rhombohedral Co3Fe2Mn2 (R3m, no. 160) / MEAM (force field) / elastic constant C44 50.71 GPa / Voigt-Reuss-Hill Poisson ratio ν_VRH 0.348 / speed of sound (longitudinal, polycrystalline) 5.713 km s⁻¹ / v_t (polycrystal) 2.758 km s⁻¹ / elastic Debye temperature θ_D 406.9 K
tetragonal NbCrF6 (P4/mmm, no. 123), FM state / LAK (remark: doubtful: it includes the strain energy of another functional's geometry) / E_f -3.2 eV/atom